Calculated properties

1. the (112)[1-10] symmetric tilt grain boundary in rutile TiO2: r2SCAN meta-GGA (remark: may depend on the cell's size) largest cavity radius, center to nearest nucleus 2.02 Å
2. bare CoSi2(111), ending in a Si-Co-Si trilayer, Cl atom (in Cl3Ta; bonded to Ta) of reacted TaCl5 (split into Cl3Ta (on Co and Si), Cl (on Si) and Cl (on Co and Si)), coverage 0.91 per nm²: RPBE ΔSCF on r2SCAN+rVV10 geometries (remark: its lab check passed, but had no case like this; other products may be lower) Cl 2p3/2 BE (vs. EF, one-point calibration to experiment) 198.08 eV
3. the reaction CH3OH* → CH2OH* + H* on Al/Ni-terminated NiAl(110): harmonic transition-state theory on r2SCAN+rVV10//rev-vdW-DF2 (remark: the same calculation in rev-vdW-DF2 missed its lab check on barriers) log10(k1/s⁻¹), forward step, T = 200 °C -0.9, log10(k1/s⁻¹), forward step, T = 300 °C 1.3, log10(k1/s⁻¹), forward step, T = 400 °C 2.8, log₁₀(k_−1/s⁻¹), reverse step, per site with θ = 1 for each reacting adsorbate, T = 300 °C 4.5, log10 of the reactive sticking coefficient at 300 °C -7.9
4. Cu(111) slab with a SiH3 adsorbate layer, 0.9 nm² surface supercell: optB88-vdW//rev-vdW-DF2 ΔEf per adsorbate at 7.8 nm^-2 vs. SiH4(g) and H2(g), mean -0.20 eV
5. CH2NC* + O* -> CHNC* + OH* on Mo (111): rev-vdW-DF2 r(C···H) of the scissile bond in the transition structure 1.44 Å, d(H–O) at the transition state for the incipient bond 1.29 Å, magnitude of the TS imaginary frequency with the slab atoms held fixed 1432 cm⁻¹, q_ads(TS), net Bader charge -2.26 e, ZPVE correction to the forward barrier height -0.13 eV
6. gaseous Sr(O2CH), name: (formato)strontium: ωB97M-V//ωB97X-D3(BJ) ΔE for cation relaxation from the neutral equilibrium structure -0.12 eV, energy of the relaxed anion relative to the anion at the neutral geometry -0.04 eV
7. bare RuAl (110) substrate, Si atom (in C6H15NSi; bonded to H and N, and to 2 Ru and Al of the surface) of reacted SiH3(NiPr2) (split into C6H15NSi (on Al and Ru) and 2 × H (on Ru)), areal coverage of 1.00 per square nanometer: r2SCAN ΔSCF on r2SCAN+rVV10 geometries (remark: not checked against measurements; other products may be lower) vacuum-referenced Si 2p3/2 BE shift (adsorbate-free substrate's work function added) from the gas-phase SiH3(NiPr2) value for Si with bonds to 3 H and N -1.90 eV, initial-state part of the Si 2p3/2 shift (relative to Si bonded to 3 H and N in gaseous SiH3(NiPr2), after adding the adsorbate-free surface's work function) 1.19 eV, final-state (screening) part of the Si 2p3/2 shift (relative to Si bonded to 3 H and N in gaseous SiH3(NiPr2), after adding the adsorbate-free surface's work function) -3.09 eV
8. hydrogen interstitial at the coincident-site interface joining Al3Sc(111) to the O-terminated α-quartz-type SiO2(0001) face, area per solute 0.87 nm², supercell with 3:4 surface cells, rotation angle 30°, in-plane strains in SiO2 of 1.7% and 1.7%: DFT (PBEsol) (remark: not checked against measurements; an idealized interface, with no sites tried inside the SiO2; the partner has distorted; a lower structure may exist) E_seg,min (bulk interstitial reference in Al3Sc, negative = bound) -1.08 eV